Calculated properties

- PtNiCuAl2 (Cm): OFR2 density of states within about 0.4 eV of the Fermi level 0.454 states/eV per atom
- HfPdGa (P-6m2): HSE06 density of states within about 0.4 eV of the Fermi level 0.553 states/eV per atom, highest zone-centre vibration of the computed cell 239.5 cm⁻¹
- WTiSe3Te (P3m1), (0001) in-plane biaxial strain of -1.5%: rev-vdW-DF2 density of states within about 0.4 eV of the Fermi level 0.431 states/eV per atom, energy relative to the unstrained cell 5.130 meV/atom, mean in-plane stress, positive in tension -2.315 GPa
- Hf5ZrO6 (P-6), +3% shear strain between [1-100] and [0001]: N12 density of states within about 0.4 eV of the Fermi level 0.057 states/eV per atom, energy relative to the unstrained cell 5.079 meV/atom, shear stress 4.475 GPa
- VMo (P4/nmm), 2/2 superlattice: HISS density of states within about 0.4 eV of the Fermi level 0.697 states/eV per atom
- Si6GeCSn4 (C2): r²SCAN density of states within about 0.4 eV of the Fermi level 0.101 states/eV per atom, highest zone-centre vibration of the computed cell 566.7 cm⁻¹, energy of mixing from Si3GeSn2 and Si3CSn2 in the Imm2 structure -26.51 meV/atom
- MoFe2ScN (P4/mmm): HSE06 density of states within about 0.4 eV of the Fermi level 0.403 states/eV per atom, largest spin moment on one atom 2.770 μB
- BaSrAu2Sn (C2): LDA density of states within about 0.4 eV of the Fermi level 0.413 states/eV per atom
- ordered In0.5Ga0.5SbSeTe2 (Pm): optB88-vdW density of states within about 0.4 eV of the Fermi level 0.288 states/eV per atom
- CdMnTe2 (Pmm2), using the CdZnTe2 cell parameters: LDA density of states within about 0.4 eV of the Fermi level 0.463 states/eV per atom, spin polarisation near the Fermi level -68.20 %, largest spin moment on one atom 4.187 μB
- La2Ag6AlGa3 (P-6m2): GGA-PBEsol density of states within about 0.4 eV of the Fermi level 0.582 states/eV per atom, shear modulus (Hill average) 29.95 GPa, Young's modulus (Hill average) 80.90 GPa, elastic constant C11 116.7 GPa, elastic constant C12 71.67 GPa, elastic constant C13 74.26 GPa
- Ti8Mo2NiPd (I4/mmm): r²SCAN density of states within about 0.4 eV of the Fermi level 1.274 states/eV per atom
- MgAuF4 (P2_1/c): LDA density of states within about 0.4 eV of the Fermi level 0.302 states/eV per atom
- Sc3ZnAlIn (I4/mmm): r2SCAN+D3(BJ)+SOC density of states within about 0.4 eV of the Fermi level 0.559 states/eV per atom, energy of mixing from Sc3ZnAl2 and Sc3ZnIn2 in the P4/mmm structure 14.76 meV/atom
- V4SnTe8 (F-43m): PBEsol+SOC density of states within about 0.4 eV of the Fermi level 0.562 states/eV per atom, largest spin moment on one atom 1.053 μB, largest orbital moment on one atom, in size 0.003 μB
- Hf2TiZr6Ag3 (Cmmm), under biaxial strain of +3% in the (001) plane, other dimensions fixed: WC density of states within about 0.4 eV of the Fermi level 0.959 states/eV per atom